Simulation summary

At the TM level, rhombohedral ScZrP2 (space group R-3m) shows a D(E) averaged from about 0.2 eV below to about 0.2 eV above EF of 0.373 states/eV per atom and an average Fermi velocity of 6.437 10⁵ m/s. According to LDA, cubic CoIn (space group Pm-3m) has a D(E) averaged from about 0.2 eV below to about 0.2 eV above EF of 0.766 states/eV per atom, an average Fermi velocity of 2.880 10⁵ m/s, a spin polarisation near the Fermi level of 20.69 % and a maximum local spin moment of 0.183 μB. At the PBEsol level, VZn2Al (space group P4/mmm) (on the lattice of NbZn2Al) shows a D(E) averaged from about 0.2 eV below to about 0.2 eV above EF of 0.377 states/eV per atom and an average Fermi velocity of 4.037 10⁵ m/s. According to r2SCAN, cubic ZrTiMoCu (space group F-43m) has a D(E) averaged from about 0.2 eV below to about 0.2 eV above EF of 0.737 states/eV per atom, an average Fermi velocity of 3.815 10⁵ m/s, a Drude ħω_p (rms average over x, y and z) of 4.504 eV and a directionally averaged resistivity–mean free path product of 10.18 10⁻¹⁶ Ω m². According to MS1, tetragonal Zr2TiZn (space group P4/mmm) has a D(E) averaged from about 0.2 eV below to about 0.2 eV above EF of 1.103 states/eV per atom and an average Fermi velocity of 2.651 10⁵ m/s. At the PBEsol level, rhombohedral Hf2RhAl3 (space group R-3m) shows a D(E) averaged from about 0.2 eV below to about 0.2 eV above EF of 0.792 states/eV per atom, a GH of 90.74 GPa, a VRH-averaged elastic modulus E of 226.6 GPa, an elastic stiffness coefficient c11 of 262.0 GPa, an elastic stiffness coefficient c12 of 82.45 GPa and an elastic stiffness coefficient c13 of 95.12 GPa. At the LDA level, orthorhombic HfSn3Zr4O2 (space group Fmmm) shows a D(E) averaged from about 0.2 eV below to about 0.2 eV above EF of 0.535 states/eV per atom. According to PBEsol, tetragonal Ta2TiNi (space group P4mm) has a D(E) averaged from about 0.2 eV below to about 0.2 eV above EF of 0.830 states/eV per atom, an average Fermi velocity of 2.138 10⁵ m/s, an elastic stiffness coefficient c11 of 299.7 GPa, an elastic stiffness coefficient c12 of 105.0 GPa, an elastic stiffness coefficient c13 of 169.7 GPa and an elastic stiffness coefficient c33 of 251.6 GPa. At the PBEsol level, rhombohedral ordered Cu3Te1.5Se0.5 (space group R3) shows a D(E) averaged from about 0.2 eV below to about 0.2 eV above EF of 0.719 states/eV per atom. At the r2SCAN+SOC level, tetragonal Nb4Co3Ir (space group I4/mmm) (uniaxial [110] strain of -3%) shows a D(E) averaged from about 0.2 eV below to about 0.2 eV above EF of 0.942 states/eV per atom, an E_strain of 3.130 meV atom⁻¹ and a uniaxial stress (+ tensile, − compressive) of -2.171 GPa. According to PBEsol, YIn4N5 (space group I-4m2) has a D(E) averaged from about 0.2 eV below to about 0.2 eV above EF of 0.039 states/eV per atom. At the PBEsol+SOC level, tetragonal CoLi7 (space group I4/mmm) shows a D(E) averaged from about 0.2 eV below to about 0.2 eV above EF of 0.631 states/eV per atom, a maximum local spin moment of 1.550 μB and a largest magnitude of the atomic orbital moment μL of 0.188 μB. According to AM05, orthorhombic PbSi9 (space group Imm2) has a D(E) averaged from about 0.2 eV below to about 0.2 eV above EF of 0.064 states/eV per atom. According to LDA+SOC, tetragonal In2SbTe (space group P4/mmm) has a D(E) averaged from about 0.2 eV below to about 0.2 eV above EF of 0.389 states/eV per atom and an average Fermi velocity of 8.674 10⁵ m/s. According to r2SCAN, BaAu (space group P63/mmc) (on the lattice of BaIr) has a D(E) averaged from about 0.2 eV below to about 0.2 eV above EF of 0.753 states/eV per atom, an average Fermi velocity of 4.148 10⁵ m/s, a Drude ħω_p (rms average over x, y and z) of 3.804 eV, a free-carrier plasma energy in the ab plane of 3.031 eV, an unscreened plasma frequency along c of 5.002 eV and a directionally averaged resistivity–mean free path product of 17.67 10⁻¹⁶ Ω m². At the LDA level, tetragonal Ca2AuPd (space group P4/mmm) shows a D(E) averaged from about 0.2 eV below to about 0.2 eV above EF of 0.448 states/eV per atom and an average Fermi velocity of 6.750 10⁵ m/s. At the HSE06 level, hexagonal Ni3Sn (space group P63/mmc) shows a D(E) averaged from about 0.2 eV below to about 0.2 eV above EF of 0.319 states/eV per atom. According to r2SCAN, hexagonal Mo2Ru3Ni (space group P-6m2) (shear strain of +2.25% between the [11-20] and [1-100] directions) has a D(E) averaged from about 0.2 eV below to about 0.2 eV above EF of 0.976 states/eV per atom, a spin polarisation near the Fermi level of -15.08 % and a maximum local spin moment of 0.629 μB. According to optPBE-vdW, Nb3B4 (space group Immm) (+1.5% shear strain between [010] and [001]) has a D(E) averaged from about 0.2 eV below to about 0.2 eV above EF of 0.314 states/eV per atom, an E_strain of 1.642 meV atom⁻¹ and a shear stress of 3.301 GPa. According to HSE06, Zr4GaSnN2 (space group P-6m2) has a D(E) averaged from about 0.2 eV below to about 0.2 eV above EF of 0.374 states/eV per atom. At the r2SCAN+SOC level, tetragonal HfPd (space group P4/nmm) shows a D(E) averaged from about 0.2 eV below to about 0.2 eV above EF of 0.758 states/eV per atom. According to HSE06, rock salt InAs (-4.5% strain along [110], no Poisson relaxation) has a D(E) averaged from about 0.2 eV below to about 0.2 eV above EF of 0.445 states/eV per atom, an average Fermi velocity of 8.958 10⁵ m/s and a uniaxial stress (+ tensile, − compressive) of -6.174 GPa. At the PBEsol+D3 level, tetragonal BSi2Bi (space group I-42d) shows a D(E) averaged from about 0.2 eV below to about 0.2 eV above EF of 0.148 states/eV per atom. According to r2SCAN, tetragonal BaAgGa3 (space group I-4m2) has a D(E) averaged from about 0.2 eV below to about 0.2 eV above EF of 0.415 states/eV per atom. According to PBEsol, rhombohedral Pb2ZrNbO6 (space group R3m) has a D(E) averaged from about 0.2 eV below to about 0.2 eV above EF of 0.397 states/eV per atom. At the r2SCAN level, orthorhombic Y2AgGe (space group Amm2) (in the Y2AgSi lattice) shows a D(E) averaged from about 0.2 eV below to about 0.2 eV above EF of 0.574 states/eV per atom, an average Fermi velocity of 2.965 10⁵ m/s, a Drude ħω_p (rms average over x, y and z) of 2.527 eV and a directionally averaged resistivity–mean free path product of 31.15 10⁻¹⁶ Ω m². According to HSE12s, hexagonal MoN (space group P63/mmc) (+1% strain along [0001], no Poisson relaxation) has a D(E) averaged from about 0.2 eV below to about 0.2 eV above EF of 0.271 states/eV per atom, an E_strain of 2.513 meV atom⁻¹ and a uniaxial stress (+ tensile, − compressive) of 8.459 GPa. At the PBEsol level, PbRu2O6 (space group P-31m) (on the lattice of PbMn2O6) shows a D(E) averaged from about 0.2 eV below to about 0.2 eV above EF of 0.638 states/eV per atom. At the SCAN level, hexagonal SrMgAl4 (space group P6/mmm) shows a D(E) averaged from about 0.2 eV below to about 0.2 eV above EF of 0.418 states/eV per atom. At the r2SCAN+rVV10 level, cubic CoGeSi (space group F-43m) shows a D(E) averaged from about 0.2 eV below to about 0.2 eV above EF of 0.367 states/eV per atom, an average Fermi velocity of 7.343 10⁵ m/s, a Drude ħω_p (rms average over x, y and z) of 6.326 eV and a directionally averaged resistivity–mean free path product of 9.430 10⁻¹⁶ Ω m². At the r2SCAN+rVV10 level, orthorhombic Ti3Co (space group Immm) (shear strain of +4.5% between the [100] and [001] directions) shows a D(E) averaged from about 0.2 eV below to about 0.2 eV above EF of 1.080 states/eV per atom, an average Fermi velocity of 2.565 10⁵ m/s, an E_strain of 6.353 meV atom⁻¹ and a shear stress of 3.056 GPa. At the r2SCAN+rVV10 level, hexagonal Co4PtNi (space group P6/mmm) shows a D(E) averaged from about 0.2 eV below to about 0.2 eV above EF of 0.716 states/eV per atom, a spin polarisation near the Fermi level of -63.49 % and a maximum local spin moment of 2.097 μB.